Computed values

Crystal, System, Theory, Remark, ⁷¹Ga C_Q [MHz], Asymmetry ηQ of the quadrupole coupling tensor
amorphous InGaZnO4 (a-InGaZnO4), "Ga atom (with a share of the trapped electrons; neighbours O at 1.85, 1.86 and 1.93 Å; nearest metal In at 2.73 Å; 1.71 Å from the defect) at an O vacancy (charge 0; the missing O was bonded to 2 In and 1 Ga; nearest metals In at 1.4 Å, Ga at 1.7 Å, In at 2.2 Å, Ga at 3.7 Å and Ga at 3.7 Å)", r²SCAN, "such values missed their lab check; a learned potential made the glass; the sign means little, as η is near 1", 8.9, 0.86